formula  system  theory  result
water-solvated [Ti(C₆H₅O₃)(OH)₃(H₂O)] complex  distorted octahedral, singlet, ligand bound by 1 carbonyl O and 1 phenolic O; ligand, in any protonation state: maltolate  B3LYP-D4/C-PCM with no outer waters  bond length from Ti to the ligand's phenolic O 1.988 Å; bond length from Ti to the ligand's carbonyl O 2.150 Å; minimum Ti–OH bond distance 1.851 Å; Ti–OH bond length (max) 1.858 Å; length of the Ti–O(aqua) bond 2.297 Å
[Ti(C₆H₅O₂)(OH)(H₂O)₄]²⁺ in aqueous solution  octahedral, singlet, ligand bound by 1 phenolic O, protonated at phenolic O; ligand, in any protonation state: catecholate  B3LYP-D4/C-PCM with no outer waters  bond length from Ti to the ligand's phenolic O 1.776 Å; bond length R(Ti–OH) 1.783 Å; shortest Ti–O(water) distance 2.079 Å; greatest titanium–oxygen bond length to an aqua ligand 2.133 Å